Computed values

Calculations on the reaction benzotriazole → C6H4N3* + H* (by N-H scission) on bare Mo(110) surface (1.12 nm² supercell, gas pressure 10 Pa) with transition-state theory on r2SCAN+rVV10 (remark: this method missed its lab check on sticking probabilities; with estimated vibrations) yield a log10 of the prefactor of the reaction from the adsorbed state in s⁻¹ (250 °C) of 13.3 and a log10 of the rate constant of the reaction from the adsorbed state in s⁻¹ (250 °C) of 4.5.
Calculations on the reaction [C5H7O2]* + MoO2Cl2 → Cl* + [C5H7O2]MoO2Cl* at a full inhibitor layer of acetylacetone (enol) (bound by Hacac → C5H7O2* + H*; 0.7 per nm²) on amorphous SiO2 with 4.1 OH per nm² (1.45 nm² cell, gas at 10 Pa) with transition-state theory on r2SCAN+rVV10 (remark: not checked against measurements; one patch of a glass that a learned potential made; the slab has a lower form; with estimated vibrations) yield a log10 of the prefactor of the reaction from the adsorbed state in s⁻¹ (400 °C) of 12.4 and a log10 of the rate constant of the reaction from the adsorbed state in s⁻¹ (400 °C) of 1.3.
With transition-state theory on r2SCAN+rVV10, we obtain for the reaction SiH4 → SiH3* + H* (opening one of the surface's Si-Ge bonds) on Si0.5Ge0.5(100)-(2×1), with one H on each dimer atom (1.22 nm² cell, gas at 10 Pa) (remark: this method missed its lab check on sticking probabilities; one random arrangement of the alloy; with estimated vibrations) a log10 of the prefactor of the reaction from the adsorbed state in s⁻¹ (250 °C) of 12.2 and a log10 of the rate constant of the reaction from the adsorbed state in s⁻¹ (250 °C) of -7.7.
Calculations on the reaction MoCp2H2 → MoH2(C5H5)* + C5H5* (MoCp2H2 = bis(cyclopentadienyl)dihydridomolybdenum) at a full inhibitor layer of butanethiol (bound by BuSH → C4H9S* + ½ H2; 5.6 per nm²), less one molecule per cell, on bare TiN(100) (1.78 nm² cell, gas at 10 Pa) with transition-state theory on r2SCAN+rVV10 (remark: not checked against measurements; from a constrained structure, not a true saddle; the inhibitors move aside, over an unknown barrier; the reference layer relaxed to a lower form; with estimated vibrations) yield a log10 of the prefactor of the reaction from the adsorbed state in s⁻¹ (250 °C) of 12.3 and a log10 of the rate constant of the reaction from the adsorbed state in s⁻¹ (250 °C) of -21.6.
With transition-state theory on r2SCAN+rVV10, we obtain for the reaction Hf(OtBu)4 → Hf(OtBu)3* + OtBu* (Hf(OtBu)4 = tetrakis(tert-butoxo)hafnium) at a full inhibitor layer of butanethiol (bound by BuSH → C4H9S* + ½ H2; 5.7 per nm²) on bare Ru(0001) (1.57 nm² cell, gas at 10 Pa) (remark: not checked against measurements; a surface atom is drawn up, over an unknown barrier; from a constrained structure, not a true saddle; with estimated vibrations) a log10 of the prefactor of the reaction from the adsorbed state in s⁻¹ (250 °C) of 11.8 and a log10 of the rate constant of the reaction from the adsorbed state in s⁻¹ (250 °C) of -78.2.
Calculations on the reaction HfCl4 → HfCl3* + Cl* at a full inhibitor layer of hexanethiol (bound by HexSH + OH* → C6H13S* + H2O; 4.2 per nm²), less one molecule per cell, on a-HfO2 with a surface OH coverage of 6.7 per nm² (1.19 nm² supercell, gas pressure 10 Pa) with transition-state theory on r2SCAN+rVV10 (remark: not checked against measurements; an unconfirmed saddle; one patch of a glass that a learned potential made; with estimated vibrations) yield a log10 of the prefactor of the reaction from the adsorbed state in s⁻¹ (250 °C) of 12.3 and a log10 of the rate constant of the reaction from the adsorbed state in s⁻¹ (250 °C) of 1.5.
Calculations on the reaction Ru(EtCp)* + H2 → RuH* + EtCpH on a-TiO2 with chemisorbed Ru(EtCp) (OH: 4.1 nm⁻², bound through O, formed from Ru(EtCp)2 + O-H* with EtCpH released) (1.46 nm² supercell, gas pressure 10 Pa) with transition-state theory on r2SCAN+rVV10 (remark: not checked against measurements; a lower path may exist; includes a rearrangement of the surface; one patch of a glass that a learned potential made; the adsorbed molecule has a nearly broken bond; the saddle may be that of another motion; with estimated vibrations) yield a log10 of the prefactor of the reaction from the adsorbed state in s⁻¹ (250 °C) of 13.0 and a log10 of the rate constant of the reaction from the adsorbed state in s⁻¹ (250 °C) of -25.1.
Calculations on the reaction [C5H7O2]* + Hf(MeCp)2Me2 → Me* + [C5H7O2]Hf(MeCp)2Me (Hf(MeCp)2Me2 = dimethylbis(methylcyclopentadienyl)hafnium) at a full inhibitor layer of acetylacetone (enol) (bound by Hacac + NH2* → C5H7O2* + NH3; 3.4 per nm²), less one molecule per cell, on amorphous Si3N4 surface with 4.3 NH2 nm⁻² and 4.3 NH nm⁻² (1.16 nm² supercell, gas pressure 10 Pa) with transition-state theory on r2SCAN+rVV10 (remark: not checked against measurements; from a constrained structure, not a true saddle; its edge-sharing tetrahedra may be unusually reactive; one patch of a glass that a learned potential made; the slab has a lower form; with estimated vibrations) yield a log10 of the prefactor of the reaction from the adsorbed state in s⁻¹ (250 °C) of 11.3 and a log10 of the rate constant of the reaction from the adsorbed state in s⁻¹ (250 °C) of -28.7.
Calculations on the reaction Ru(tmm)(CO)3 → Ru(tmm)(CO)2* + CO* (Ru(tmm)(CO)3 = tricarbonyl(trimethylenemethane)ruthenium) at a full inhibitor layer of butylphosphonic acid (bound by BuPO3H2 → PC4H10O3* + ½ H2; 5.4 per nm²) on bare Cu(111) surface (1.48 nm² supercell, gas pressure 10 Pa) with transition-state theory on r2SCAN+rVV10 (remark: not checked against measurements; a higher saddle may lie on the way; a surface atom is drawn up, over an unknown barrier; an unconfirmed saddle; the inhibitors move aside, over an unknown barrier; with estimated vibrations) yield a log10 of the prefactor of the reaction from the adsorbed state in s⁻¹ (250 °C) of 13.0 and a log10 of the rate constant of the reaction from the adsorbed state in s⁻¹ (250 °C) of -18.4.
Calculations on the reaction Mo(CO)6 → Mo(CO)5* + CO at a full inhibitor layer of ethanol (bound by EtOH + OH* → C2H5O* + H2O; 5.4 per nm²) on a-Al2O3 with a surface OH coverage of 7.2 per nm² (1.11 nm² supercell, gas pressure 10 Pa) with transition-state theory on r2SCAN+rVV10 (remark: not checked against measurements; a higher saddle may lie on the way; a surface atom is drawn up, over an unknown barrier; an unconfirmed saddle; one patch of a glass that a learned potential made; the slab has a lower form; with estimated vibrations) yield a log10 of the prefactor of the reaction from the adsorbed state in s⁻¹ (250 °C) of 12.3 and a log10 of the rate constant of the reaction from the adsorbed state in s⁻¹ (250 °C) of -15.8.
With transition-state theory on r2SCAN+rVV10, we obtain for the reaction MoCl5 → MoCl4* + Cl* at a full inhibitor layer of butylphosphonic acid (bound by BuPO3H2 + OH* → PC4H10O3* + H2O; 4.5 per nm²), less one molecule per cell, on hydroxylated monoclinic ZrO2(-111) with 4.5 bridging OH nm⁻² (1.33 nm² supercell, gas pressure 10 Pa) (remark: not checked against measurements; an unconfirmed saddle; the reference layer relaxed to a lower form; with estimated vibrations) a log10 of the prefactor of the reaction from the adsorbed state in s⁻¹ (400 °C) of 12.4 and a log10 of the rate constant of the reaction from the adsorbed state in s⁻¹ (400 °C) of 0.8.
With transition-state theory on r2SCAN+rVV10, we obtain for the reaction [C5H4N]* + Hf(OtBu)4 → OtBu* + [C5H4N]Hf(OtBu)3* (Hf(OtBu)4 = tetrakis(tert-butoxo)hafnium) at a full inhibitor layer of pyridine (bound by pyridine → C5H4N* + ½ H2; 4.7 per nm²), less one molecule per cell, on bare W(110) surface (1.48 nm² supercell, gas pressure 10 Pa) (remark: not checked against measurements; from a constrained structure, not a true saddle; with estimated vibrations) a log10 of the prefactor of the reaction from the adsorbed state in s⁻¹ (250 °C) of 9.7 and a log10 of the rate constant of the reaction from the adsorbed state in s⁻¹ (250 °C) of -25.9.
Calculations on the reaction Ru(cymene)(chd) → C16H21Ru* + H* (by C-H scission; Ru(cymene)(chd) = (1,3-cyclohexadiene)(p-cymene)ruthenium) on Cu2O(100) slab with 5.6 bridge-bonded OH per nm² (native Cu oxide model) (1.43 nm² supercell, gas pressure 10 Pa) with transition-state theory on r2SCAN+rVV10 (remark: this method missed its lab check on sticking probabilities; a lower path may exist; crowded by its periodic images; with estimated vibrations) yield a log10 of the prefactor of the reaction from the adsorbed state in s⁻¹ (250 °C) of 11.2 and a log10 of the rate constant of the reaction from the adsorbed state in s⁻¹ (250 °C) of -3.1.
With transition-state theory on r2SCAN+rVV10, we obtain for the reaction Si-H* + SiMe3(NMe2) → Si-NMe2* + SiHMe3 (SiMe3(NMe2) = (dimethylamino)trimethylsilane) on NH2- and H-passivated Si(100)-(2×1) with one of each on every dimer and the NH2 groups lined up on a single side of the row (1.18 nm² supercell, gas pressure 10 Pa) (remark: this method missed its lab check on sticking probabilities; a higher saddle may lie on the way; an unconfirmed saddle; from a constrained structure, not a true saddle; with estimated vibrations) a log10 of the prefactor of the reaction from the adsorbed state in s⁻¹ (250 °C) of 9.5 and a log10 of the rate constant of the reaction from the adsorbed state in s⁻¹ (250 °C) of -4.9.